Computed values

Zr₃PtAl₃Si₂ (space group P-62m, no. 189) was studied in HSE12s+SOC, where its density of states within about 0.2 eV of the Fermi level equals 0.606 states/eV per atom.

Within r2SCAN+D3(BJ), lutetium disilicate (space group P2₁/c, no. 14) is found to have an electron effective mass of 0.47 electron masses.

Within PET-OMat-S (machine-learned potential), YRhBC (space group P4/nmm, no. 129) is found to have a volume of 13.4 Å³ per atom.

Within PET-OMat-S (machine-learned potential), ordered AlP₀.₇₅As₀.₂₅ (space group P-4m2, no. 115) is found to have a bulk modulus of 78 GPa.

Ni₃In₂Au (space group P6/mmm, no. 191) was studied in DFT (r2SCAN), where its density equals 10.05 g/cm³, its mean distance to the nearest neighbour equals 2.591 Å, its lattice constant a equals 5.136 Å, its lattice constant c equals 4.361 Å and its mean distance from the Au site to its 6 nearest neighbours equals 2.568 Å.

K2MgGeTe4 (space group I-42m) was studied in hybrid DFT (HSE06) (remark: without LO-TO splitting), where its highest zone-center phonon equals 268 cm⁻¹.

Within GFN1-xTB (tight binding), Al₅P₂SbAs₂ (space group C2, no. 5) is found to have a shear modulus (Hill average) of 30.97 GPa, a Young's modulus (Hill average) of 80.99 GPa, a highest zone-centre vibration of the computed cell of 416.1 cm⁻¹, a Poisson's ratio (Hill average) of 0.307, a Vickers hardness (empirical estimate) of 4.676 GPa and a longitudinal speed of sound in a polycrystal of 5.615 km/s.

Cu₂Ag₃ (space group Immm, no. 71) was studied in SevenNet-l3i5 (machine-learned potential), where its bulk modulus equals 109 GPa.